RPBE//rev-vdW-DF2 gives the Si3H8* → SiH3SiH2SiH2* + H* step on CoSi2(111) with Si termination and 4.0 Cp per nm² preadsorbed (1.49 nm² cell) (remark: the layer has a lower arrangement that the search missed; the reactant is unbound in this method, so this means little) an Ea from the adsorbed reactant of 2.01 eV. r2SCAN ΔSCF on r2SCAN+rVV10 geometries gives an F atom (bonded to Ga of the surface; F-surface Ga 1.77 Å) of reacted NF3 (split into FN (on As and Ga) and 2 × F (on Ga)) on clean GaAs(110) (coverage 0.74 per nm²) (remark: not checked against measurements; other products may be lower) a F 1s BE shift (reference: F attached to N in NF3 vapor) of -6.75 eV, an initial-state contribution to the F 1s core-level shift relative to F bonded to N in gas-phase NF3 of -4.28 eV and a final-state contribution to the F 1s core-level shift relative to F bonded to N in gas-phase NF3 of -2.47 eV. transition-state theory on rev-vdW-DF2//r2SCAN+rVV10 gives the reaction TiCl4 → TiCl3* + Cl* (dissociative adsorption) on clean Co(0001) (0.84 nm² cell) (remark: r2SCAN+rVV10 missed its lab check on barriers) a log10 of the surface reaction rate constant in s⁻¹, starting from the adsorbed state, at 100 °C of 9.7, a log10 of the surface reaction rate constant in s⁻¹, starting from the adsorbed state, at 200 °C of 10.3, a log10 of the surface reaction rate constant in s⁻¹, starting from the adsorbed state, at 300 °C of 10.8 and a log10 of the surface reaction rate constant in s⁻¹, starting from the adsorbed state, at 400 °C of 11.1. hybrid DFT (HSE06) predicts that a nearest-neighbor F_{i}–Si_{C} pair in 4H-carborundum (in its lowest form at each charge) (remark: not checked against measurements) has a defect relaxation volume in charge state -1 at EF = E_VBM of 23.6 Å^3, a relaxation volume in charge state -1 with the Fermi level at the conduction band minimum of 23.3 Å^3, a slope of defect formation energy vs. (001) biaxial tensile strain, charge state -1, Fermi level at VBM of -562 meV/%, a strain derivative of the defect formation energy for uniaxial stress along [100] (tensile strain positive), charge state -1, EF at the VBM, minimum over defect orientations of -229 meV/% and a max. dE_f/dε over orientations (uniaxial stress ∥ [100], tensile ε > 0, q = -1, EF = E_VBM) of -209 meV/%. r2SCAN ΔSCF on r2SCAN+rVV10 geometries gives an N atom (bonded to 2 C and Sn, and to Zr of the surface; one of 2 alike) of intact adsorbed Sn(NMe2)4 on hydroxylated monoclinic ZrO2(-111) surface (4.5 bridging OH/nm²) (coverage 0.75 per nm²) (remark: its lab check passed, but had no case like this; a bond of the surface opens) a N 1s core ionization energy (relative to the vacuum level of the surface with no adsorbate, calibrated using one experimental peak) of 402.91 eV. HSE06 ΔSCF on r2SCAN+rVV10 geometries gives a C atom (in C8H19HfN2O2; bonded to 2 H, N and C; one of 2 alike) of the adsorbed product of the step O-Hf(NEtMe)3* + AcOH → O-Hf(NEtMe)2(OAc)* + HNEtMe (earlier: Hf(NEtMe)4 binds at O-H and loses NEtMe as HNEtMe) on α-cristobalite SiO2(101) surface with 4.9 single silanol groups per nm² (coverage 0.61 per nm²) (remark: its lab check passed, but had no case like this; the product may have lower forms) a C 1s core ionization energy (relative to the vacuum level of the surface with no adsorbate, calibrated using one experimental peak) of 290.59 eV. r2SCAN+rVV10 predicts that a parallel bilayer of GaS with its upper layer shifted 1/6 of the cell's long diagonal from AbbA AbbA stacking (under a vertical pressure of 2 GPa, sites lettered from the bottom, anions in capitals, AbbA BccB is at 1/3) (remark: not checked against measurements) has an energy (enthalpy) referenced to the AbbA BccB stacking of 85.82 meV per unit cell, an interlayer distance between facing atomic planes of 3.239 Å and an electrostatic potential jump from the vacuum below to the vacuum above of -3.1 mV. r2SCAN+rVV10 gives O2 adsorbed on bare Ru(10-10) (coverage 1.09 per nm², intact) (remark: at best metastable, as a reacted form is lower in r2SCAN+rVV10) a sum of the net atomic Bader charges over the adsorbate of -0.89 e, a ΔΦ_ads of 0.25 eV and an unsigned net spin moment of the adsorbate by Hirshfeld population analysis of 0.00 Bohr magnetons. RPBE on r2SCAN geometries predicts that vacancy-assisted antimony migration in trimolybdenum silicide (Mo3Si) in Pm-3n (on Mo's site, paired with a vacancy of Mo, rich limits set by the pure elements or spontaneous vacancies, ignoring other compounds) (remark: the same calculation in r2SCAN missed its lab check; an upper bound; diffusion in real samples may be far faster) has a Mo-rich activation energy for diffusion via equilibrium vacancies of 3.32 eV and a Si-rich activation energy for diffusion via equilibrium vacancies of 2.92 eV. hybrid DFT (HSE06) gives the Pt_{In} defect in cubic indium monophosphide in F-43m (in its lowest form at each charge) (remark: the spin is unsure) a formation energy relative to the unstrained crystal at -1.5% hydrostatic volume strain, defect charge 0 of -88 meV, a formation energy relative to the unstrained crystal at +1.5% hydrostatic volume strain, defect charge 0 of 84 meV, a formation energy relative to the unstrained crystal at -2% biaxial strain in the (001) plane, most stable orientation, defect charge 0 of -112 meV, a formation energy relative to the unstrained crystal at +2% biaxial strain in the (001) plane, most stable orientation, defect charge 0 of 103 meV, a formation enthalpy change of the defect in charge state 0 with uniaxial loading along [110] to -1% strain, preferred orientation of -27 meV and a formation enthalpy change of the defect in charge state 0 with uniaxial loading along [110] to +1% strain, preferred orientation of 26 meV. RPBE on rescaled r2SCAN geometries gives a free-standing 0.42 nm diameter [100] nanowire of ZrSi2 in Cmcm (3 atoms per repeat, as ZrSi2) (remark: another spin state competes) a N(EF) of 0.753 states/(eV atom). r2SCAN on HSE06 geometries gives Na on Al's site in wurtzite AlN in P63mc (charge +1, spin 3/2, about C3v symmetry, nucleus: N with 4 Al at 1.87 to 1.90 Å, 2.85 Å from the atom with the most spin, mean of 6 alike) a ¹⁴N quadrupole coupling constant e²qQ/h of -0.08 MHz and a Voronoi spin population of the atom of 0.051 electrons.